Simulation summary

DFT (r2SCAN) predicts that the (11-20) surface of Ti3Ni4Ga2 (space group P-3m1) has a F adsorption energy (r2SCAN) of -2.809 eV.